DFT results

amorphous Ga-Zn oxide (Ga:Zn = 5:1), O atom (neighbours Ga at 1.89 Å (which has 5 O), Ga at 1.91 Å (3 O), Ga at 2.02 Å (5 O), Zn at 2.39 Å (5 O); 2.32 Å from the defect) at an O vacancy (charge +1; the missing O was bonded to 3 Ga; nearest metals Ga at 1.6 Å, Ga at 2.7 Å, Ga at 2.8 Å, Ga at 3.1 Å and Ga at 3.4 Å) / r²SCAN (remark: not checked against measurements; a learned potential made the glass; this form is never the stable one in HSE06) / one-third of the trace of the ¹⁷O hyperfine tensor: -67.3 MHz / smallest-magnitude ¹⁷O A-tensor principal component: -56.8 MHz / ¹⁷O hyperfine principal value (intermediate in magnitude): -57.5 MHz / largest-magnitude principal value of the ¹⁷O hyperfine tensor: -87.7 MHz
amorphous In-Ga oxide (In:Ga = 1:1), O atom (neighbours Ga at 1.87 Å (which has 3 O), Ga at 1.94 Å (5 O), In at 2.27 Å (5 O); 3.38 Å from the defect) at an O vacancy (charge +1; the missing O was bonded to 1 In and 2 Ga; nearest metals Ga at 1.9 Å, Ga at 2.0 Å, In at 2.5 Å, In at 2.9 Å and Ga at 3.2 Å) / r²SCAN (remark: not checked against measurements; a learned potential made the glass; it may ionize in a larger cell; this form is never the stable one in HSE06) / one-third of the trace of the ¹⁷O hyperfine tensor: -37.3 MHz / smallest-magnitude ¹⁷O A-tensor principal component: -25.4 MHz / ¹⁷O hyperfine principal value (intermediate in magnitude): -25.8 MHz / largest-magnitude principal value of the ¹⁷O hyperfine tensor: -60.7 MHz
low-density a-InGaZnO<sub>4</sub> model with ρ = 4.75 g·cm⁻³, O atom (neighbours Ga at 1.85 Å (which has 3 O), Ga at 1.88 Å (4 O), In at 2.27 Å (5 O); 2.92 Å from the defect) at an O vacancy (charge +1; the missing O was bonded to 2 Ga and 1 Zn; nearest metals Ga at 1.7 Å, Ga at 1.9 Å, Zn at 2.3 Å, Ga at 3.6 Å and In at 3.8 Å) / HSE06 on r2SCAN geometries (remark: not checked against measurements; a learned potential made the glass; this form is never the stable one in HSE06) / one-third of the trace of the ¹⁷O hyperfine tensor: -46.2 MHz / smallest-magnitude ¹⁷O A-tensor principal component: -35.9 MHz / ¹⁷O hyperfine principal value (intermediate in magnitude): -36.1 MHz / largest-magnitude principal value of the ¹⁷O hyperfine tensor: -66.7 MHz
amorphous InGaZnO_x (In/Ga/Zn molar ratio 1/3/2), O atom (neighbours Ga at 1.83 Å (which has 4 O), Ga at 1.88 Å (3 O), Ga at 1.90 Å (4 O); 3.08 Å from the defect) at an O vacancy holding one H (charge 0; as H on metal; the missing O was bonded to 3 Ga; nearest metals Ga at 1.9 Å, Ga at 1.9 Å, Ga at 2.0 Å, Ga at 3.3 Å and Ga at 3.3 Å) / HSE06 on r2SCAN geometries (remark: not checked against measurements; a learned potential made the glass; it may ionize in a larger cell; this form is never the stable one in HSE06) / one-third of the trace of the ¹⁷O hyperfine tensor: -85.0 MHz / smallest-magnitude ¹⁷O A-tensor principal component: -76.0 MHz / ¹⁷O hyperfine principal value (intermediate in magnitude): -77.0 MHz / largest-magnitude principal value of the ¹⁷O hyperfine tensor: -102 MHz
amorphous In-Ga-Zn oxide (In:Ga:Zn = 3:1:2), O atom (neighbours Zn at 1.99 Å (which has 4 O), In at 2.12 Å (4 O), In at 2.13 Å (6 O), In at 2.45 Å (6 O); 3.62 Å from the defect) at an O vacancy holding one H (charge 0; as H on metal; the missing O was bonded to 3 In and 1 Ga; nearest metals In at 2.0 Å, Ga at 2.1 Å, In at 2.2 Å, In at 2.3 Å and Zn at 3.2 Å) / LAK on r2SCAN geometries (remark: not checked against measurements; a learned potential made the glass; it may ionize in a larger cell; this form is never the stable one in HSE06) / one-third of the trace of the ¹⁷O hyperfine tensor: -65.0 MHz / smallest-magnitude ¹⁷O A-tensor principal component: -49.3 MHz / ¹⁷O hyperfine principal value (intermediate in magnitude): -49.6 MHz / largest-magnitude principal value of the ¹⁷O hyperfine tensor: -96.3 MHz
amorphous Ga-Zn mixed oxide with a molar Ga-to-Zn ratio of 1:1, O atom (neighbours Ga at 1.83 Å (which has 3 O), Ga at 1.86 Å (4 O), Zn at 2.18 Å (4 O); 2.8 Å from the defect) at an O vacancy (charge +1; the missing O was bonded to 1 Ga and 2 Zn; nearest metals Zn at 1.7 Å, Ga at 1.9 Å, Zn at 2.1 Å, Ga at 3.1 Å and Ga at 3.4 Å) / HSE06 on r2SCAN geometries (remark: not checked against measurements; a learned potential made the glass; this form is never the stable one in HSE06) / one-third of the trace of the ¹⁷O hyperfine tensor: -34.8 MHz / smallest-magnitude ¹⁷O A-tensor principal component: -19.0 MHz / ¹⁷O hyperfine principal value (intermediate in magnitude): -19.6 MHz / largest-magnitude principal value of the ¹⁷O hyperfine tensor: -65.6 MHz
amorphous Ga-Zn mixed oxide with a molar Ga-to-Zn ratio of 1:5, O atom (neighbours Ga at 1.87 Å (which has 3 O), Zn at 2.04 Å (4 O), Zn at 2.04 Å (4 O), Zn at 2.14 Å (4 O); 3.43 Å from the defect) at an O vacancy (charge +1; the missing O was bonded to 1 Ga and 3 Zn; nearest metals Ga at 1.7 Å, Zn at 1.8 Å, Zn at 2.8 Å, Zn at 2.8 Å and Zn at 3.1 Å) / r²SCAN (remark: not checked against measurements; a learned potential made the glass; this form is never the stable one in HSE06) / one-third of the trace of the ¹⁷O hyperfine tensor: -36.2 MHz / smallest-magnitude ¹⁷O A-tensor principal component: -25.9 MHz / ¹⁷O hyperfine principal value (intermediate in magnitude): -26.0 MHz / largest-magnitude principal value of the ¹⁷O hyperfine tensor: -56.7 MHz
amorphous Ga-Zn mixed oxide with a molar Ga-to-Zn ratio of 1:2, O atom (neighbours Zn at 1.89 Å (which has 3 O), Zn at 2.01 Å (4 O), Zn at 2.07 Å (4 O), Ga at 2.08 Å (4 O); 2.62 Å from the defect) at an O vacancy (charge +1; the missing O was bonded to 1 Ga and 3 Zn; nearest metals Ga at 1.9 Å, Zn at 2.2 Å, Zn at 2.3 Å, Zn at 2.5 Å and Zn at 3.5 Å) / LAK on r2SCAN geometries (remark: not checked against measurements; a learned potential made the glass; it may ionize in a larger cell; this form is never the stable one in HSE06) / one-third of the trace of the ¹⁷O hyperfine tensor: -115 MHz / smallest-magnitude ¹⁷O A-tensor principal component: -106 MHz / ¹⁷O hyperfine principal value (intermediate in magnitude): -106 MHz / largest-magnitude principal value of the ¹⁷O hyperfine tensor: -131 MHz
amorphous InGaZnO_x (In/Ga/Zn molar ratio 1/3/6), O atom (neighbours Ga at 1.88 Å (which has 3 O), Zn at 2.00 Å (4 O), Zn at 2.07 Å (5 O), Zn at 2.16 Å (4 O); 3.02 Å from the defect) at an O vacancy (charge +1; the missing O was bonded to 2 Ga and 1 Zn; nearest metals Ga at 1.7 Å, Ga at 1.8 Å, Zn at 2.6 Å, Zn at 3.2 Å and Ga at 3.3 Å) / HSE06 on r2SCAN geometries (remark: not checked against measurements; a learned potential made the glass; this form is never the stable one in HSE06) / one-third of the trace of the ¹⁷O hyperfine tensor: -21.6 MHz / smallest-magnitude ¹⁷O A-tensor principal component: -10.4 MHz / ¹⁷O hyperfine principal value (intermediate in magnitude): -10.6 MHz / largest-magnitude principal value of the ¹⁷O hyperfine tensor: -43.8 MHz
amorphous InGaZnO_x (In/Ga/Zn molar ratio 2/1/3), O atom (neighbours Ga at 1.86 Å (which has 3 O), Ga at 1.88 Å (4 O), In at 2.13 Å (5 O), In at 2.49 Å (5 O); 3.24 Å from the defect) at an O vacancy holding one H (charge 0; as H on metal; the missing O was bonded to 1 In and 3 Zn; nearest metals Zn at 1.9 Å, Zn at 2.2 Å, In at 2.2 Å, Zn at 2.4 Å and Zn at 3.2 Å) / HSE06 on r2SCAN geometries (remark: not checked against measurements; a learned potential made the glass; it may ionize in a larger cell; this form is never the stable one in HSE06) / one-third of the trace of the ¹⁷O hyperfine tensor: -80.6 MHz / smallest-magnitude ¹⁷O A-tensor principal component: -71.9 MHz / ¹⁷O hyperfine principal value (intermediate in magnitude): -72.3 MHz / largest-magnitude principal value of the ¹⁷O hyperfine tensor: -97.8 MHz
amorphous-phase Ga<sub>2</sub>O<sub>3</sub>, O atom (neighbours Ga at 1.83 Å (which has 4 O), Ga at 1.84 Å (4 O), Ga at 1.90 Å (3 O); 2.99 Å from the defect) at an O vacancy holding one H (charge 0; as H on metal; the missing O was bonded to 4 Ga; nearest metals Ga at 1.6 Å, Ga at 2.0 Å, Ga at 2.2 Å, Ga at 2.2 Å and Ga at 3.3 Å) / r²SCAN (remark: not checked against measurements; a learned potential made the glass; it may ionize in a larger cell; this form is never the stable one in HSE06) / one-third of the trace of the ¹⁷O hyperfine tensor: -105 MHz / smallest-magnitude ¹⁷O A-tensor principal component: -97.0 MHz / ¹⁷O hyperfine principal value (intermediate in magnitude): -97.0 MHz / largest-magnitude principal value of the ¹⁷O hyperfine tensor: -123 MHz
amorphous InGaZnO_x (In/Ga/Zn molar ratio 1/4/1), O atom (neighbours Ga at 1.81 Å (which has 3 O), Ga at 1.88 Å (4 O), In at 2.19 Å (5 O); 2.78 Å from the defect) at an O vacancy (charge +1; the missing O was bonded to 3 Ga; nearest metals Ga at 1.7 Å, Ga at 2.1 Å, Ga at 2.4 Å, Ga at 3.4 Å and In at 3.6 Å) / LAK on r2SCAN geometries (remark: not checked against measurements; a learned potential made the glass; this form is never the stable one in HSE06) / one-third of the trace of the ¹⁷O hyperfine tensor: -46.8 MHz / smallest-magnitude ¹⁷O A-tensor principal component: -33.2 MHz / ¹⁷O hyperfine principal value (intermediate in magnitude): -33.8 MHz / largest-magnitude principal value of the ¹⁷O hyperfine tensor: -73.3 MHz
amorphous In-Ga mixed oxide with a molar In-to-Ga ratio of 1:5, O atom (neighbours Ga at 1.81 Å (which has 3 O), In at 2.09 Å (6 O), In at 2.20 Å (6 O); 3.06 Å from the defect) at an O vacancy (charge +1; the missing O was bonded to 1 In and 2 Ga; nearest metals Ga at 1.6 Å, Ga at 1.7 Å, In at 2.6 Å, Ga at 3.3 Å and In at 3.7 Å) / r²SCAN (remark: not checked against measurements; a learned potential made the glass; this form is never the stable one in HSE06) / one-third of the trace of the ¹⁷O hyperfine tensor: -26.1 MHz / smallest-magnitude ¹⁷O A-tensor principal component: -16.6 MHz / ¹⁷O hyperfine principal value (intermediate in magnitude): -17.3 MHz / largest-magnitude principal value of the ¹⁷O hyperfine tensor: -44.4 MHz
amorphous In-Ga oxide (In:Ga = 1:2), O atom (neighbours Ga at 1.86 Å (which has 4 O), Ga at 1.91 Å (4 O), Ga at 2.04 Å (4 O); 2.67 Å from the defect) at an O vacancy holding one H (charge 0; as H on metal; the missing O was bonded to 2 In and 1 Ga; nearest metals In at 1.8 Å, Ga at 1.9 Å, In at 2.4 Å, Ga at 3.2 Å and Ga at 3.3 Å) / r²SCAN (remark: not checked against measurements; a learned potential made the glass; it may ionize in a larger cell; this form is never the stable one in HSE06) / one-third of the trace of the ¹⁷O hyperfine tensor: -54.4 MHz / smallest-magnitude ¹⁷O A-tensor principal component: -47.4 MHz / ¹⁷O hyperfine principal value (intermediate in magnitude): -47.7 MHz / largest-magnitude principal value of the ¹⁷O hyperfine tensor: -68.0 MHz
amorphous In-Ga oxide (In:Ga = 3:1), O atom (neighbours In at 2.07 Å (which has 5 O), In at 2.09 Å (6 O), In at 2.14 Å (5 O); 3.36 Å from the defect) at an O vacancy (charge +1; the missing O was bonded to 1 In and 2 Ga; nearest metals Ga at 1.7 Å, In at 2.1 Å, Ga at 2.1 Å, Ga at 3.2 Å and In at 3.2 Å) / r²SCAN (remark: not checked against measurements; a learned potential made the glass; this form is never the stable one in HSE06) / one-third of the trace of the ¹⁷O hyperfine tensor: -48.2 MHz / smallest-magnitude ¹⁷O A-tensor principal component: -37.4 MHz / ¹⁷O hyperfine principal value (intermediate in magnitude): -37.7 MHz / largest-magnitude principal value of the ¹⁷O hyperfine tensor: -69.4 MHz
amorphous InGaZnO_x (In/Ga/Zn molar ratio 1/2/1), O atom (neighbours Ga at 1.86 Å (which has 5 O), Zn at 1.96 Å (4 O), In at 2.29 Å (5 O); H at 2.18 Å; 2.18 Å from the defect) at interstitial H (charge 0; as H on metal; nearest metals Zn at 1.9 Å, Ga at 2.7 Å, Ga at 3.0 Å, Ga at 3.2 Å and Zn at 3.4 Å) / LAK on r2SCAN geometries (remark: a learned potential made the glass; the structure isn't a minimum in HSE06; this form is never the stable one in HSE06) / one-third of the trace of the ¹⁷O hyperfine tensor: -77.0 MHz / smallest-magnitude ¹⁷O A-tensor principal component: -49.0 MHz / ¹⁷O hyperfine principal value (intermediate in magnitude): -49.0 MHz / largest-magnitude principal value of the ¹⁷O hyperfine tensor: -132 MHz